Crystal & Theory & Shortest H-Ru distance (adsorbate H, surface Ru) [angstrom] & Intra-adsorbate H–H bond length [angstrom] \\
\hline
H2 adsorbed on Al/Ru-terminated RuAl(110) & rev-vdW-DF2 & 1.72 & 0.94 \\